1. Hf$_{2}$NbCr$_{3}$N$_{6}$ (space group P3m1), P = 10 GPa: rMGGAC (remark: doubtful) DOS near E$_{F}$ (about ±0.4 eV) 0.256 states/eV per atom, spin polarization near the Fermi level -2.18 %, max. atomic spin moment m$_{s}$ 2.584 μB
2. Ni3Ti-type Pt$_{3}$Ti, +1% isotropic strain within the (0001) plane: DFT-PBEsol (remark: doubtful: the average over energy may be far from the value at the Fermi level itself, and can even change the other way) DOS near E$_{F}$ (about ±0.4 eV) 0.572 states/eV per atom
3. GaInAs$_{2}$ (space group Imma): OFR2 DOS near E$_{F}$ (about ±0.4 eV) 0.548 states/eV per atom
4. Sc$_{3}$S$_{4}$ (space group I-43d): DFT-PBEsol DOS near E$_{F}$ (about ±0.4 eV) 0.627 states/eV per atom
5. cadmium germanium diarsenide (space group Amm2), lattice parameters set to CdSiAs$_{2}$ values: hybrid DFT (HSE06) DOS near E$_{F}$ (about ±0.4 eV) 0.177 states/eV per atom
6. TiCr2AlC2 (space group P63/mmc), +3.38% shear strain between [11-20] and [0001]: DFT (r2SCAN) DOS near E$_{F}$ (about ±0.4 eV) 0.507 states/eV per atom, spin polarization near the Fermi level 30.73 %, max. atomic spin moment m$_{s}$ 1.566 μB
7. Al$_{8}$Cu$_{3}$Ru (space group C222), +1.2% isotropic strain within the (010) plane: DFT-PBEsol DOS near E$_{F}$ (about ±0.4 eV) 0.412 states/eV per atom, average in-plane normal stress (+ tensile, − compressive) 1.855 GPa
8. ZnPdLa (space group Pnma), ε_[001] = -2%, uniaxial: HSE12s DOS near E$_{F}$ (about ±0.4 eV) 0.565 states/eV per atom
9. AlCu$_{5}$Ni$_{6}$ (space group Immm), ε_[010] = -2%, uniaxial: DFT (r2SCAN) DOS near E$_{F}$ (about ±0.4 eV) 1.013 states/eV per atom, elastic strain energy 0.896 meV atom⁻¹, σ (uniaxial, tension positive) -1.121 GPa
10. hexagonal tantalum diboride: PBEsol+SOC DOS near E$_{F}$ (about ±0.4 eV) 0.329 states/eV per atom
11. Sn$_{2}$Rh (space group Cmce), ε_[100] = +2%, uniaxial: DFT (LDA) (remark: doubtful: the average over energy may be far from the value at the Fermi level itself, and can even change the other way) DOS near E$_{F}$ (about ±0.4 eV) 0.384 states/eV per atom
12. Ir$_{9}$TaV$_{2}$ (space group P4/mmm): DFT (LDA) DOS near E$_{F}$ (about ±0.4 eV) 0.586 states/eV per atom
13. VSn3Se8 (space group P-3m1): DFT (r2SCAN) DOS near E$_{F}$ (about ±0.4 eV) 0.518 states/eV per atom, spin polarization near the Fermi level 40.45 %, max. atomic spin moment m$_{s}$ 1.471 μB
14. Ag$_{3}$Sr (space group Pnma): optB88-vdW DOS near E$_{F}$ (about ±0.4 eV) 0.393 states/eV per atom
15. Sn$_{2}$InAg$_{9}$ (space group P-6m2): DFT (r2SCAN) DOS near E$_{F}$ (about ±0.4 eV) 0.293 states/eV per atom
16. Al$_{3}$Ti$_{9}$C$_{2}$N (space group P-3m1), -3.6% biaxial (10-10) strain at constant perpendicular cell length: DFT-PBEsol DOS near E$_{F}$ (about ±0.4 eV) 0.675 states/eV per atom, elastic strain energy 48.80 meV atom⁻¹, average in-plane normal stress (+ tensile, − compressive) -16.73 GPa